Compound & Symmetry & Method & Lowest optical phonon at the zone centre (negative if imaginary) [cm⁻¹] \\
\hline
ordered Cd$_{0.5}$Zn$_{0.5}$Se$_{0.5}$Te$_{0.5}$ & Pmm2, no. 25 & DFT (LDA) & 43.88 \\